Calculated properties

| formula | space group | system | functional | DOS within ~0.4 eV of EF [states/eV per atom] |
|---|---|---|---|---|
| AgAuSn8 | P2/c | - | DFT-LDA | 0.437 |
| Ir2SnTi2 | P4/mbm | - | HSE06 hybrid DFT | 0.237 |
| MgScCu4 | F-43m | - | N12-SX | 0.354 |
| Cu3Te4Zn | P-43m | neutral interstitial O (O_i), 32-atom cell | r2SCAN+D4 | 0.517 |